First-principles data

Crystal & Symmetry & Theory & Result \\
\hline
C5H7O2Tl & Iba2 & r2SCAN+rVV10 & ΔE_hull 131 meV atom⁻¹; cohesive energy Ec 4.56 eV/atom; density 3.40 g/cc; DFT+SOC formation energy -0.349 eV/atom \\
C8H15FN6O4S & P-1 & r2SCAN+rVV10 & hole effective mass at 10° from the b axis 9.3 m0; mh* at 21° from [111] 12 m0; mh* at 14° from [101̄] 34 m0 \\